Calculated properties

PuPd₃C (space group Pm3̄m) | MS-PBEl | near-Fermi-level density of states (DOS, window half-width ≈ 0.2 eV): 2.834 states/eV per atom | spin polarisation in the vicinity of the Fermi level: 76.61 % | largest single-site spin moment (m_max): 5.190 Bohr magnetons
FeS (space group P6̄m2), lattice parameters set to TiS values | PBEsol | near-Fermi-level density of states (DOS, window half-width ≈ 0.2 eV): 0.829 states/eV per atom | ⟨vF⟩: 3.524 10⁵ m/s | spin polarisation in the vicinity of the Fermi level: -15.46 % | Hill-averaged shear modulus GH: 40.66 GPa | polycrystalline Young's modulus (Hill): 100.5 GPa | elastic constant C11: 133.7 GPa